First-principles data

With GGA-PBE, we obtain for CrTiO4 [P2/c] a formation energy of -2.40 eV atom⁻¹.
Calculations on tetragonal Hf2Pt2In [No. 136] with r²SCAN yield a formation energy of -1.03 eV atom⁻¹.
Calculations on rhombohedral Ba2MnSbO6 [No. 166] with PBE+U yield a formation energy of -2.43 eV atom⁻¹.
With r²SCAN, we obtain for Y5Co2Te2 [Cmcm] a formation energy of -0.78 eV atom⁻¹.
Calculations on trigonal MoTeSe [No. 164] with r²SCAN+rVV10 yield a formation energy of -0.50 eV atom⁻¹.
With r²SCAN, we obtain for orthorhombic Sr3Tb2Si3O12 [No. 62] a formation energy of -3.42 eV atom⁻¹.
Calculations on orthorhombic RbKCaBr4 [No. 74] with r²SCAN yield a formation energy of -2.10 eV atom⁻¹.
Calculations on tetragonal BaTe2 (barium ditelluride) [No. 140] with rev-vdW-DF2 yield a formation energy of -1.24 eV atom⁻¹.